{"formula": "Fe3B", "sg": "Pnma", "case": "+1.5% uniaxial strain along [001]", "xc": "PBEsol", "DOS near EF (about ±0.4 eV) [states/eV per atom]": 1.014, "DOS spin polarization near EF [%]": 10.32, "largest local magnetic moment (spin contribution) [μ_B]": 2.083, "strain energy Es [meV/atom]": 1.751, "uniaxial stress (+ tensile, − compressive) [GPa]": 3.772}
{"formula": "V2MoS8", "sg": "Cmm2", "xc": "LDA", "DOS near EF (about ±0.4 eV) [states/eV per atom]": 0.404}
{"formula": "Ti2Rh2Co2ZnAl", "sg": "Imma", "xc": "r2SCAN", "DOS near EF (about ±0.4 eV) [states/eV per atom]": 0.556, "total energy with respect to the P-4m2-ordered phase [meV/atom]": -10.21}
{"formula": "tetragonal Ca3Hf2Se7", "sg": "I4/mmm, tetragonal", "xc": "LDA", "DOS near EF (about ±0.4 eV) [states/eV per atom]": 0.140}